Computed values

compound	space group	system	theory	result	measured
Sb2RuAlO6	C2/m	at a pressure of 6 GPa	PBEsol	cell volume per atom 11.2 A^3/atom	-
AlCu	Pm-3m	-	LAK	ΔH_f -0.14 eV per atom	AlCu (η2, C2/m): formation enthalpy -39.9 kJ/mol